Calculated properties

* B19 MoRh: r2SCAN meta-GGA calculated density 11.40 g/cc, E$_{compound}$ − E$_{competing}$ phases 0 meV per atom, atomization energy per atom 5.73 eV per atom, total density of states (TDOS) at E$_F$ 0.74 per eV per atom
* La6TeO12 (R-3): r2SCAN meta-GGA calculated density 6.23 g/cc, E$_{compound}$ − E$_{competing}$ phases -34 meV per atom, atomization energy per atom 6.43 eV per atom